* CH2C(O)CCHCHC adsorbed on the Rh(211) surface: rev-vdW-DF2 d(C_ads–Rh_surf), shortest 1.99 Å, d(O_ads–Rh_surf), shortest 2.10 Å, maximum C–C bond distance in the adsorbate 1.48 Å, r(C–O) within the adsorbate 1.29 Å